Computed values

We ran PW91 on HgCdC₂O₆ (R-3) (+4.5% (0001) biaxial strain) and found that its calculated band gap is 1.34 eV.